According to DFT-r2SCAN, Cr3MnRh12 (P4/mmm, tetragonal) has a rigidity modulus of 136 GPa, an E-modulus of 341 GPa, a Poisson ratio of 0.26, a D_calc of 11 g cm⁻³, a B of 232 GPa and a universal anisotropy of 0.47.

At the DFT-r2SCAN level, Mg3Pd2 (R-3, rhombohedral) shows a spectral width of the hyperbolic regime of 0.00 eV and a ⟨ε_2^inter⟩ (800–2500 nm) of 32.

According to r²SCAN+U, BaCo(SeO3)2 (C2/c) has a Θ_CW of -16 K.

According to r²SCAN+U, Cr3FO12Sr5 (P2_1, monoclinic) has a hole effective mass at 30 degrees from the direction perpendicular to the bc plane of 17 m₀.